Formula; Space group; Theory; Remark; Mean electronic relative permittivity; Long-wavelength refractive index (mean over directions)
ordered AlP0.25As0.75; Pmm2, No. 25; DFT-PBEsol; doubtful; 9.268; 3.044